First-principles data

EAM (force field) predicts that FePt3Co8 [P2/m] has a K_0 of 190 GPa. r2SCAN predicts that hexagonal U2Ni3Al [#194] (uniaxially strained by +0.8% along [11-20]) (remark: doubtful) has a mean atomic volume of 15.2 Å³ per atom. r2SCAN predicts that trigonal CsHgTlCl6 [#149] has a K_0 of 15 GPa. MACE-MPA-0 (machine-learned potential) gives rhombohedral TaNbCo3Cu [#160] a ΔH_f of -0.11 eV/atom. SevenNet-0 (machine-learned potential) predicts that rhombohedral CaOsF6 [#166] has a ΔH_f of -2.39 eV/atom. LDA predicts that rhombohedral AgVF6 [#148] has a mean atomic volume of 12.5 Å³ per atom. SevenNet-0 (machine-learned potential) gives V6Al2C [Immm] (remark: doubtful) a mean atomic volume of 13.1 Å³ per atom. r2SCAN+D3(BJ) predicts that trigonal NbWMoS6 [#156] (uniaxially strained by -3% along [11-20]) has an average DOS within approximately ±0.2 eV of the Fermi level of 0.281 states/eV per atom, a strain energy E_s of 11.38 meV per atom and a stress along the uniaxial loading direction (positive for tension) of -6.830 GPa. r2SCAN+rVV10 predicts that tetragonal CS2 [#136] (under 1 GPa pressure) has an electron effective mass of 0.96 m_e. MACE-MPA-0 (machine-learned potential) predicts that NbMo11 [Immm] has a mean atomic volume of 15.9 Å³ per atom. rVV10 predicts that tetragonal Pt2RhCo4Ni [#123] has a lowest optical phonon frequency at Γ (imaginary shown as negative) of 88.14 1/cm. r2SCAN gives rhombohedral ZrAlFe3Co [#160] (remark: not the ground state; doubtful) an average DOS within approximately ±0.4 eV of the Fermi level of 0.839 states/eV per atom and a highest spin magnetic moment among all atomic sites of 2.233 Bohr magnetons.